DFT results

The band of the Hf-N stretch of N bonded to two C and Hf (mixed with the rock of CH3 bonded to C; one mode per cell) at the reacting site before the step O-Hf(NEtMe)(OH)2* + H2O → O-Hf(OH)3* + HNEtMe (earlier: Hf(NEtMe)4 binds at O-H and loses NEtMe as HNEtMe, then H2O replaces the grafted group's NEtMe with OH, releasing HNEtMe (twice)) on α-cristobalite SiO2(101) with 4.9 single silanols per nm² (1.6 nm² cell) was studied in r2SCAN+rVV10 (remark: not checked against measurements; less sure, as it couples to atoms that were held), where its out-of-plane IR intensity per cell equals 12 km/mol.
The band of the wag of GeH2 bonded to Ge (mixed with the rock of GeH2 bonded to Ge; the lower in wavenumber of 2 such; one mode per cell) at the reacting site after the step Ge2H6(g) → Ge2H5* + H* (at the two atoms of one dimer (bare Ge and bare Ge)) on bare Si(001)-2×1 (cell area 2.4 nm²) was studied in rev-vdW-DF2 (remark: not checked against measurements; the product may have lower forms), where its out-of-plane IR intensity per cell equals 14 km/mol.
The band of the rock of CH3 bonded to N (mixed with the antisymmetric deformation of CH3 bonded to N; the highest in wavenumber of 4 such; 4 modes per cell) at the reacting site after the step Hf(NMe2)4 → Hf(NMe2)3* + NMe2* on bare Ru(0001) (1.0 nm² cell) was studied in r2SCAN+rVV10 (remark: not checked against measurements; the product may have lower forms), where its out-of-plane IR intensity per cell equals 12 km/mol.
The band of the Si-N stretch of NH2 bonded to Si (mixed with the motion of the slab's own bonds; 7 modes per cell) at the reacting site before the step N-H* + HfI4 → N-HfI3* + HI on NH2/NH-terminated β-Si3N4(0001) (6.0 NH2 nm⁻², 6.0 NH nm⁻²) (cell area 1.5 nm²) was studied in DFT-PBEsol (remark: not checked against measurements), where its out-of-plane IR intensity per cell equals 95 km/mol.